Simulation summary

A Ga atom (neighbours O at 1.83, 1.85 and 1.90 Å; H at 1.57 Å; nearest metal Ga at 3.04 Å; 1.57 Å from the defect) at an O vacancy holding one H (charge -1; as H on metal; the missing O was bonded to 2 In and 2 Ga; nearest metals In at 1.9 Å, Ga at 1.9 Å, Ga at 2.1 Å, In at 2.6 Å and Ga at 3.5 Å) in amorphous In-Ga mixed oxide with a molar In-to-Ga ratio of 2:1 was studied in HSE06 on r²SCAN geometries (remark: such values missed their lab check; a learned potential made the glass; metals trap two of the electrons, and in HSE06 such forms are almost never as stable as charge +1; the sign means little, as η is near 1), where its ⁷¹Ga quadrupolar coupling constant C_Q equals 11.5 MHz and its quadrupole asymmetry parameter η equals 0.96.
A Ga atom (neighbours O at 1.87, 1.93, 1.97 and 2.02 Å; H at 1.67 Å; nearest metal Ga at 2.82 Å; 1.67 Å from the defect) at an O vacancy with two H 3.9 and 4.1 Å away (charge 0; as two H on metals; the missing O was bonded to 3 Ga; the metals nearest to the vacant site are Ga at 2.1 Å, Ga at 2.1 Å, Ga at 2.8 Å, Ga at 2.9 Å and Ga at 2.9 Å) in amorphous In-Ga mixed oxide with a molar In-to-Ga ratio of 1:5 was studied in r²SCAN (remark: such values missed their lab check; a learned potential made the glass; includes a lasting rearrangement of the glass), where its ⁷¹Ga quadrupolar coupling constant C_Q equals 17.7 MHz and its quadrupole asymmetry parameter η equals 0.52.
Within HSE06 on r²SCAN geometries, a Ga atom (with a share of the trapped electrons; neighbours O at 1.87, 1.89, 1.96 and 1.98 Å; nearest metal In at 2.71 Å; 1.7 Å from the defect) at an O vacancy (charge 0; the missing O was bonded to 1 In and 2 Ga; nearest metals Ga at 1.7 Å, In at 1.8 Å, Ga at 2.4 Å, Ga at 3.4 Å and Ga at 3.4 Å) in amorphous In-Ga mixed oxide with a molar In-to-Ga ratio of 1:2 (remark: such values missed their lab check; a learned potential made the glass; it may ionize in a larger cell; the sign means little, as η is near 1) is found to have a ⁷¹Ga quadrupolar coupling constant C_Q of 6.6 MHz and a quadrupole asymmetry parameter η of 0.96.
A Ga atom (neighbours O at 1.90, 1.92, 1.95 and 2.07 Å; H at 1.60 Å; nearest metal Ga at 2.95 Å; 1.6 Å from the defect) at interstitial H (charge -1; as H on metal; nearest metals Ga at 1.6 Å, Ga at 2.3 Å, Ga at 3.0 Å, Ga at 3.1 Å and Ga at 3.2 Å) in amorphous Ga2O3 was studied in HSE06 on r²SCAN geometries (remark: such values missed their lab check; a learned potential made the glass; usually not the lowest form at this charge), where its ⁷¹Ga quadrupolar coupling constant C_Q equals -20.0 MHz and its quadrupole asymmetry parameter η equals 0.65.